{"compound": "WMoSe3Te", "space_group": "P3m1", "method": "optB88-vdW", "volume [Å³ per atom]": 22.8}